At the r²SCAN level, diffusion of the interstitial N along the coincidence interface of tetragonal MoSi2(110) with Si-terminated 3C-SiC(111) (lattices matched 4:9 by surface cells, in-plane rotation 0.1°, SiC lattice strained to fit by -2% and -2.3%) (remark: this method missed its lab check; an idealized interface) shows a defect formation energy at the boundary minus that of the same defect in bulk MoSi2 of -4.96 eV.
At the RPBE ΔSCF on r2SCAN+rVV10 geometries level, a C atom (bonded to H and 2 C, and to Pd of the surface) of intact adsorbed acetylacetone (enol) on adsorbate-free Pd (111) facet (0.95 nm⁻² coverage) (remark: its lab check passed, but had no case like this) shows a C 1s core-level binding energy relative to EF (calibrated against one experimental peak) of 284.14 eV.
At the HSE06 ΔSCF level, an O atom (bonded to 2 Si at 1.59 to 1.67 Å with an angle of 139°; 3.5 Å from the defect's centre; 0.8 Å into the amorphous SiO2 from the Si/SiO2 interface at the channel's lower face) at a Si dangling bond (backed by three Si) (charge -1; 0.4 Å into the Si from the Si/SiO2 interface at the channel's lower face) in a stack of Si(001)/SiO2/ZrO2 stack (remark: atoms' shifts narrowly missed their lab check; one small model of the interface) shows an O 1s CLS vs. the average BE in the interior of the defect-free a-SiO2 layer atop the channel of -1.21 eV.
According to PBEsol on HSE06 geometries, substitutional gold on the magnesium site in rock-salt MgO (charge +1, spin 1, about Oh symmetry, nucleus: O with 5 Mg at 2.09 to 2.14 Å and 1 Au at 2.17 Å, 2.17 Å from the atom with the most spin, mean of 6 alike) has a ¹⁷O Fermi contact term of -29.9 MHz, a uniaxial hyperfine constant b of the oxygen-17 nucleus (A∥ = a + 2b) of -14.2 MHz, a CQ(¹⁷O) of -4.81 MHz and a Voronoi spin population of the atom of 0.170 electrons.
At the binary-encounter-Bethe (BEB) theory on G0W0 levels//ωB97X-D3(BJ) level, gaseous Sc(SH)2 (name: bis(sulfanyl)scandium) (remark: not checked against measurements) shows an electron-impact TICS at 8 eV of 0.106 Å², an electron-impact TICS at 10 eV of 0.475 Å², an electron-impact TICS at 12 eV of 1.94 Å², an electron-impact TICS at 15 eV of 4.29 Å², an electron-impact TICS at 20 eV of 7.51 Å² and an electron-impact TICS at 30 eV of 11.2 Å².
At the r2SCAN on r2SCAN+rVV10 geometries level, intact adsorbed MeNH2 on clean NiSi(010) slab (Miller indices referred to the Pnma cell with b shortest) (0.89 nm⁻² coverage) (remark: the thin slab distorts; the surface is metastable, as it has a lower form) shows a work function after adsorption of 3.83 eV.
According to HSE06 on r2SCAN geometries, an In atom (bonded to 6 O; 3.81 Å from the defect) at an O vacancy holding one H (charge +1; as H on metal; the missing O was bonded to 2 In and 1 Ga; nearest metals Ga at 1.9 Å, In at 2.3 Å, In at 2.6 Å, In at 3.2 Å and In at 3.4 Å) in a-InGaO (In:Ga = 2:1) (remark: such values missed their lab check, which had only other elements; a learned potential made the glass) has a ¹¹⁵In C_Q of 230 MHz.
At the RPBE//rev-vdW-DF2 level, the reaction Rh(PF3)* → Rh* + PF3* on Si-terminated MnP-type RhSi(011) (axes b < a < c) precovered with 15.2 Si per nm² (in-plane cell area 1.58 nm²) (remark: the surface itself rearranges; only an estimate, as no saddle converged) shows an activation energy from the adsorbed reactant of 1.61 eV and an ETS − E(separately adsorbed products) of 0.24 eV.